Calculations on B11 AgZr (space group P4/nmm) with MACE-MPA-0 (machine-learned potential) (remark: doubtful: it relaxed to a cell whose proportions differ from the given one's by over 8%) yield an E_form of -0.1 eV atom⁻¹.

With SevenNet-0 (machine-learned potential), we obtain for TaWC₂ (space group Imm2) an E_form of -0.2 eV atom⁻¹.

Calculations on ordered W₀.₅Mo₀.₅C (space group P6̄m2) with DFT-PBEsol yield an E_form of -0.2 eV atom⁻¹.

With DFT (LDA), we obtain for thallium antimony telluride (TlSbTe₂) (space group R3̄m) an E_form of -0.2 eV atom⁻¹.

Calculations on NbTi (space group Pm3̄m) with PBEsol+SOC yield an E_form of 0.1 eV atom⁻¹.

Calculations on VNbN₂ (space group P6̄m2) with PET-OMAD-S (machine-learned potential) yield an E_form of -1.3 eV atom⁻¹.

With DFT (LDA), we obtain for AlRhRuTi (space group P4mm) (remark: doubtful: it includes the strain energy of another functional's geometry) an E_form of -0.9 eV atom⁻¹.

Calculations on ordered Ta₀.₅Nb₀.₅B (space group P4/mmm) with BLYP (remark: doubtful: it includes the strain energy of another functional's geometry) yield an E_form of -0.6 eV atom⁻¹.

With DFT-PBE, we obtain for Ti₂HfC₂N (space group P3̄m1) (remark: doubtful: it includes the strain energy of another functional's geometry) an E_form of -1.2 eV atom⁻¹.

With DFT-PBEsol, we obtain for Ga₂Pd₂La (space group I4/mmm) an E_form of -0.8 eV atom⁻¹.

Calculations on shandite-type Sn₂Ni₃S₂ (space group R3̄m) with DFT-PBEsol yield an E_form of -0.5 eV atom⁻¹.

Calculations on GaAl₂Cu₃O₆ (space group C2/m) with DFT (LDA) yield an E_form of -2.1 eV atom⁻¹.

With DFT-PBE, we obtain for Rb₄Cl₃F (space group Pm3̄m) an E_form of -2.1 eV atom⁻¹.

Calculations on MoWGe (space group R3m) with DFT-PBEsol yield an E_form of 0.2 eV atom⁻¹.

Calculations on WCuAgTi (space group P4mm) with DFT-PBE (remark: doubtful: it includes the strain energy of another functional's geometry) yield an E_form of 0.2 eV atom⁻¹.

With DFT-PBE, we obtain for VTa₂TiC₄ (space group P4/mmm) an E_form of -0.7 eV atom⁻¹.